formula & symmetry & method & enthalpy of mixing ΔH_mix from the C2/m end members SrSb₃ and SrAs₃ [meV atom⁻¹] \\
\hline
Sr2SbAs5 & Cm & HISS & 8.782 \\